Al1 Bi1 Na1 O6 Os1 (R3, no. 146) / HSE06 hybrid DFT / largest atomic moment: 1.39 μB / magnetisation: 0.00 T / lead of parallel spins over the best other order: -32 meV per magnetic atom
Sr2AuSb (Fm-3m) / r2SCAN+rVV10 / volume: 30 Å³ per atom
F6 Pd1 Sn1 (R-3, no. 148) / r2SCAN meta-GGA / density: 4.99 g/cm³ / energy above competing phases: -58 meV/atom / cohesive energy: 3.77 eV/atom
Ge2 Ru3 V1 (11-20) surface (P-3m1, no. 164) / r2SCAN meta-GGA / work function: 4.6 eV
Nb1 Se3 (P21/m, no. 11), without spin polarization / r2SCAN+rVV10 / volume: 22 Å³ per atom
GaCrGeS5 (P-1) / r2SCAN+rVV10 (remark: the magnetic order is undecided) / largest atomic moment: 2.73 μB / magnetisation: 0.21 T / lead of parallel spins over the best other order: 0.0 meV per magnetic atom
Ti2W5Fe6 (R-3m), double counting: fixed, bands: r2scan, kelvin: 600 / r2SCAN+DMFT at 600 K with a fixed double counting / magnetic ions' share of the states at the poorer edge of the gap by DMFT, taken as 0 if there is no gap or a wide band sets it: 0.00 %
ThCr2Si2-type BaRh2As2 (I4/mmm, no. 139) / r2SCAN meta-GGA / net moment: 0.0 μB per atom
Se6 Si1 Zr2 (P21/c, no. 14) / r2SCAN+rVV10 / energy of formation: -1.2 eV per atom
Mn1 O3 Th1 (Pnma, no. 62) / r2SCAN+U / density: 8.41 g/cm³ / energy above competing phases: 141 meV/atom
B6 Ni20 V3 (Fm-3m, no. 225) / r2SCAN meta-GGA / shear modulus: 107 GPa / Young's modulus: 282 GPa
In1 N1 O4 Sr1 (P21/c, no. 14) / r2SCAN meta-GGA / energy of formation: -1.7 eV per atom